DFT results

orthorhombic Ru2Si [Pnma]
functional: PBEsol + Boltzmann transport
remark: the same calculation in r2SCAN missed its lab check; the mean free path is too short for Boltzmann transport to be reliable
a-axis electron mean free path at 295 K, ρλ/ρ_ph: 3.10 nm
electron mean free path λ along b at 295 K, from the ρλ product and the phonon-limited resistivity: 3.92 nm
c-axis electron mean free path at 295 K, ρλ/ρ_ph: 3.34 nm
a-axis electron mean free path at 295 K (current-weighted average): 3.58 nm
current-weighted average electronic mean free path in the b direction at 295 K: 4.58 nm
current-weighted electron mean free path along the c axis at 295 K: 3.81 nm